Computed values

At the N12 level, Pb₄CdSnS₆ [No. 164] (remark: doubtful) shows a conduction-band effective mass of 0.19 m₀.